DFT results

- monoclinic CdMg2ZnS3Se [Cm, #8]: hybrid DFT (HSE06) (remark: doubtful: it includes the strain energy of another functional's geometry) enthalpy of mixing ΔH_mix from the R3m end members CdZn3S3Se and CdMg3S3Se 4.320 meV per atom